{"formula": "cesium strontium antimonide (CsSrSb)", "sg": "#194", "xc": "SCAN+rVV10", "hole effective mass (harmonic mean over directions) [m_0]": 0.177}
{"formula": "magnesium scandium oxide (MgSc₂O₄)", "sg": "#64", "case": "in the MgLu₂O₄ lattice", "xc": "mBJ", "remark": "doubtful", "hole effective mass (harmonic mean over directions) [m_0]": 1.605}
{"formula": "ordered Mg₀.₂₅Zn₀.₇₅Po", "sg": "#215", "xc": "LAK", "hole effective mass (harmonic mean over directions) [m_0]": 0.063}
{"formula": "GaAl₃BN₅", "sg": "#8", "xc": "PBEsol", "remark": "doubtful", "hole effective mass (harmonic mean over directions) [m_0]": 0.648}
{"formula": "gallium aluminum selenide (GaAl₂Se₃)", "sg": "#12", "case": "in the GaAl₂Te₃ lattice", "xc": "r²SCAN+D3(BJ)", "hole effective mass (harmonic mean over directions) [m_0]": 1.327}
{"formula": "Si₂H₆O₂S", "sg": "#63", "xc": "rVV10", "hole effective mass (harmonic mean over directions) [m_0]": 1.630}
{"formula": "C50H48N6Se2", "sg": "P-1", "xc": "r²SCAN+D3(BJ)", "hole effective mass (harmonic mean over directions) [m_0]": 2.406, "arithmetic mean of the Voigt and Reuss shear moduli [GPa]": 3.44, "isotropic Young's modulus in the Voigt–Reuss–Hill (VRH) scheme [GPa]": 9.12, "ν_VRH": 0.326}
{"formula": "vanadium molybdenum oxide (V₂MoO₈)", "sg": "#35", "case": "under uniaxial strain of -1.5% in the [100] direction", "xc": "GLLB-SC", "hole effective mass (harmonic mean over directions) [m_0]": 2.306}
{"formula": "Mo3WTe8", "sg": "Imm2", "case": "-2.4% uniaxial strain along [100], other dimensions held", "xc": "LDA", "remark": "doubtful", "hole effective mass (harmonic mean over directions) [m_0]": 0.634}
{"formula": "As₂SnTeSe₄", "sg": "#1", "xc": "PBEsol", "remark": "doubtful", "hole effective mass (harmonic mean over directions) [m_0]": 0.480}
{"formula": "Si2CN4", "sg": "Aea2", "case": "-0.5% uniaxial strain along [010]", "xc": "GFN1-xTB (tight binding)", "hole effective mass (harmonic mean over directions) [m_0]": 2.687, "E_strained − E_unstrained [meV/atom]": 0.238, "σ (uniaxial, tension positive) [GPa]": -1.066}
{"formula": "barium zirconium titanium oxide (Ba₃ZrTi₂O₉)", "sg": "#38", "case": "external pressure of 6 GPa", "xc": "r²SCAN-L", "remark": "doubtful", "hole effective mass (harmonic mean over directions) [m_0]": 1.452}